Simulation summary

## orthorhombic Ag2AuCu5 (No. 38), at a pressure of 15 GPa
r2SCAN results
first-shell Cu bond distance (max.): 2.682 Å
ΔV/V: -8.030 %